hexagonal YV6Sn6 in P6/mmm, Bi-on-Sn substitution (Bi_Sn) (6-fold site), site fraction 1/18 by r2SCAN meta-GGA => substitution energy 0.8 eV
MgRh2Bi4 in R-3m, (10-11) surface, 3.9 Å film by HSE06 hybrid DFT (remark: doubtful: it includes the strain energy of another functional's geometry) => surface energy per unit area 0.6 J m⁻²
tetragonal SrRhSn in P4/nmm, (100) surface plane, 6.7-Å-thick slab by r2SCAN meta-GGA => DOS within ~0.2 eV of EF 0.553 states/eV per atom
orthorhombic IrPdGe2 in Pmn2_1 by r2SCAN+SOC => heat of formation -0.4 eV per atom